Within MACE-MPA-0+D3(BJ) (machine-learned potential), La2Ti2O7 in C2/m, No. 12 is found to have a Hill-averaged shear modulus GH of 21.26 GPa, a Hill-averaged Young's modulus of 59.26 GPa, a Hill-averaged Poisson ratio of 0.394, a longitudinal wave velocity of the polycrystalline aggregate of 5.236 km s⁻¹, a S-wave velocity of the polycrystalline material of 2.193 km s⁻¹ and an elastic-constant Debye temperature TD of 289.6 K. In4GaAsBi4 in R3m, No. 160 was studied in PET-OMat-S (machine-learned potential), where its Hill-averaged shear modulus GH equals 14.23 GPa, its Hill-averaged Young's modulus equals 37.37 GPa, its elastic stiffness c11 equals 55.85 GPa, its elastic stiffness c12 equals 25.45 GPa, its elastic stiffness c13 equals 18.63 GPa and its elastic stiffness c33 equals 62.26 GPa. Al3InP4 in Cm, No. 8 was studied in PET-OMAD-S (machine-learned potential), where its Hill-averaged shear modulus GH equals 37.15 GPa, its Hill-averaged Young's modulus equals 96.13 GPa, its highest zone-center phonon frequency of the computed cell equals 427.5 cm^-1, its excess enthalpy over a mechanical mixture of P63mc InP and P63mc AlP equals 13.35 meV/atom, its Hill-averaged Poisson ratio equals 0.294 and its theoretical Vickers hardness (Hv, empirical model) equals 5.609 GPa. CaAl2S4 in I422, No. 97 was studied in PET-OMat-S (machine-learned potential), where its Hill-averaged shear modulus GH equals 21.50 GPa, its Hill-averaged Young's modulus equals 54.60 GPa, its elastic stiffness c11 equals 50.62 GPa, its elastic stiffness c12 equals 32.93 GPa, its elastic stiffness c13 equals 17.85 GPa and its elastic stiffness c33 equals 134.3 GPa. CaZnPb2As4 in I-4, No. 82 was studied in PET-OMat-S (machine-learned potential), where its Hill-averaged shear modulus GH equals 9.98 GPa, its Hill-averaged Young's modulus equals 27.62 GPa, its elastic stiffness c11 equals 47.27 GPa, its elastic stiffness c12 equals 35.98 GPa, its elastic stiffness c13 equals 34.56 GPa and its elastic stiffness c33 equals 51.74 GPa. K2TlCl3 in Immm, No. 71 was studied in GGA-PBEsol, where its Hill-averaged shear modulus GH equals 9.17 GPa, its Hill-averaged Young's modulus equals 23.87 GPa, its Hill-averaged Poisson ratio equals 0.301, its longitudinal wave velocity of the polycrystalline aggregate equals 3.040 km s⁻¹ and its S-wave velocity of the polycrystalline material equals 1.622 km s⁻¹. Within PET-OMat-S (machine-learned potential), Sc2LaCu in P4mm is found to have a Hill-averaged shear modulus GH of 21.81 GPa, a Hill-averaged Young's modulus of 57.42 GPa, an elastic stiffness c11 of 81.43 GPa, an elastic stiffness c12 of 33.06 GPa, an elastic stiffness c13 of 44.59 GPa and an elastic stiffness c33 of 62.16 GPa. Within GGA-PBEsol, K4CdP2 in R-3m is found to have a Hill-averaged shear modulus GH of 8.75 GPa, a Hill-averaged Young's modulus of 22.53 GPa, an elastic stiffness c11 of 31.47 GPa, an elastic stiffness c12 of 10.57 GPa, an elastic stiffness c13 of 8.36 GPa and an elastic stiffness c33 of 42.68 GPa. ScGaN2 in P4/nmm was studied in GGA-PBEsol, where its Hill-averaged shear modulus GH equals 138.9 GPa, its Hill-averaged Young's modulus equals 341.8 GPa, its elastic stiffness c11 equals 392.8 GPa, its elastic stiffness c12 equals 59.16 GPa and its elastic stiffness c13 equals 158.1 GPa. Within MACE-MPA-0 (machine-learned potential), Fe2Co4AlGaC2 in I4/mmm is found to have a Hill-averaged shear modulus GH of 100.3 GPa, a Hill-averaged Young's modulus of 258.6 GPa, a highest zone-center phonon frequency of the computed cell of 610.7 cm^-1, a Hill-averaged Poisson ratio of 0.289, a longitudinal wave velocity of the polycrystalline aggregate of 6.754 km s⁻¹ and a S-wave velocity of the polycrystalline material of 3.682 km s⁻¹. Pb7SnSe8 in P4/mmm was studied in GGA-PBEsol, where its Hill-averaged shear modulus GH equals 29.79 GPa, its Hill-averaged Young's modulus equals 75.50 GPa, its elastic stiffness c11 equals 136.8 GPa, its elastic stiffness c12 equals 13.57 GPa, its elastic stiffness c13 equals 11.73 GPa and its elastic stiffness c33 equals 138.8 GPa. Within MACE-MPA-0 (machine-learned potential), TaAgGa2 in P4/mmm, No. 123 is found to have a Hill-averaged shear modulus GH of 50.28 GPa, a Hill-averaged Young's modulus of 134.3 GPa, an elastic stiffness c11 of 179.3 GPa, an elastic stiffness c12 of 97.79 GPa, an elastic stiffness c13 of 121.8 GPa and an elastic stiffness c33 of 187.4 GPa. IrPS in Pmn21, No. 31 was studied in PET-OMat-S+D3(BJ) (machine-learned potential), where its Hill-averaged shear modulus GH equals 116.7 GPa, its Hill-averaged Young's modulus equals 291.9 GPa, its Hill-averaged Poisson ratio equals 0.251, its longitudinal wave velocity of the polycrystalline aggregate equals 6.190 km s⁻¹, its S-wave velocity of the polycrystalline material equals 3.571 km s⁻¹ and its elastic-constant Debye temperature TD equals 474.1 K. VNbC2 in I41/amd, No. 141 was studied in PET-OMat-S (machine-learned potential), where its Hill-averaged shear modulus GH equals 171.4 GPa, its Hill-averaged Young's modulus equals 428.7 GPa, its elastic stiffness c11 equals 565.0 GPa, its elastic stiffness c12 equals 145.9 GPa, its elastic stiffness c13 equals 142.1 GPa and its elastic stiffness c33 equals 586.9 GPa. VGaO2 in R-3m, No. 166 was studied in MACE-MPA-0 (machine-learned potential) (remark: doubtful: it relaxed to a cell whose proportions differ from the given one's by over 8%), where its Hill-averaged shear modulus GH equals 54.91 GPa, its Hill-averaged Young's modulus equals 136.1 GPa, its elastic stiffness c11 equals 157.7 GPa, its elastic stiffness c12 equals 71.02 GPa, its elastic stiffness c13 equals 15.06 GPa and its elastic stiffness c33 equals 270.2 GPa. ZnAl4Si in I41/amd, No. 141 was studied in SevenNet-0 (machine-learned potential), where its Hill-averaged shear modulus GH equals 10.79 GPa, its Hill-averaged Young's modulus equals 30.90 GPa, its elastic stiffness c11 equals 85.01 GPa, its elastic stiffness c12 equals 72.81 GPa, its elastic stiffness c13 equals 68.88 GPa and its elastic stiffness c33 equals 91.49 GPa.